Within PBEsol+DMFT, an O dopant on a N site (O_N) (next to 2 Hf, 2 Ti and 2 V) in Hf₂Ti₃VN₆ in Pm (1 in every 12 substituted) is found to have a max. long-lived d moment (PM state) of 2.173 Bohr magnetons and an instantaneous d-shell moment (maximum over sites) of 2.547 Bohr magnetons. Within r²SCAN, a TiTaO₄(001) slab in P2₁/c (d_slab = 10.1 Å) is found to have a max. atomic spin moment ms of 0.684 Bohr magnetons. ordered In₁.₅Al₁.₅N₂As in Cm was studied in HSEsol, where its electronic density of states near the Fermi level (within about 0.4 eV) equals 0.055 states/eV per atom. Within PBEsol, a V₂MoO₆(001) slab in P4₂/mnm (d_slab = 8.2 Å) is found to have an electronic density of states near the Fermi level (within about 0.2 eV) of 0.549 states/eV per atom. Within SOGGA11, CdHg2Se3 in Cc is found to have a volume of 32.3 Å³ per atom. Within r2SCAN+SOC, a Zr₂Ru₃PdSi₃(110) slab in Amm2 (d_slab = 5.3 Å) (remark: doubtful: it includes the strain energy of another functional's geometry) is found to have a surface formation energy of 2.14 J m-2. NiCuTe in P4/nmm was studied in PBEsol, where its formation energy per atom equals -0.09 eV per atom. A P dopant on a Hg site (P_Hg) in stannite-type Cu₂HgGeS₄ (1 in every 4 substituted) was studied in HSE06 (remark: doubtful: the run may have ended in a false, metastable or unconverged electronic or spin state), where its computed energy gap between occupied and unoccupied states equals 0.000 eV, its total spin moment per cell equals 0.500 Bohr magnetons and its max. atomic spin moment ms equals 0.179 Bohr magnetons. Within HSE06, a half-Heusler NbCoGe(110) slab (d_slab = 10.0 Å) is found to have an E_vac − E_VBM of 4.36 eV. The (110) surface of HfMnIr2 in Fm-3m (6.7 Å film) was studied in r²SCAN, where its computed bandgap energy equals 0.00 eV. Within SevenNet-l3i5 (machine-learned potential), a Ga dopant on a C site (Ga_C) (site 1 of 2) in Y₂C₃N₆ in C2/m (1 in every 9 substituted) is found to have a substitution energy E_sub of 2.91 eV. CuAl7 in Cm was studied in r2SCAN+SOC, where its electronic density of states near the Fermi level (within about 0.4 eV) equals 0.333 states/eV per atom. RbNaCdO2 in C2/c was studied in HSE06, where its computed bandgap energy equals 2.45 eV. Within r²SCAN, In4Te3S in Pm (remark: doubtful: it relaxed to a cell whose proportions differ from the given one's by over 8%) is found to have an aggregate compressional wave velocity VP of 2.668 km/s, a transverse acoustic velocity vT in polycrystalline form of 1.620 km/s and a θD^el of 168.6 K. A neutral Zn vacancy defect (v_Zn) (site 2 of 4) in Cd₂Zn₄S₃Se₃ in Pm (vs. pure elements, 24 atoms/cell) was studied in PBEsol, where its formation energy E_f equals 3.49 eV. Pd₂AgAuZn in Cmcm was studied in PBEsol, where its aggregate compressional wave velocity VP equals 4.220 km/s, its transverse acoustic velocity vT in polycrystalline form equals 1.961 km/s and its θD^el equals 266.2 K.